First-principles data

Calculations on Ba6Au3Cu9Zn2As10 in P2 (far pair) with SG4 yield a density of states within about 0.4 eV of the Fermi energy of 0.319 states/eV per atom.